First-principles data

| formula | space group | method | product of resistivity and electron mean free path along the least favourable axis [×10⁻¹⁶ Ω m²] |
|---|---|---|---|
| tetragonal Al3CuMn2 | P4/mmm, No. 123 | DFT (r2SCAN) | 17.0 |